Calculations on CaNi2Sb2 in No. 12 with PBEsol+DMFT yield a maximum long-time d-shell magnetic moment in the paramagnetic phase of 0.064 μ_B, a maximum equal-time d-shell moment of 0.930 μ_B and a quasiparticle mass renormalisation of 1.242.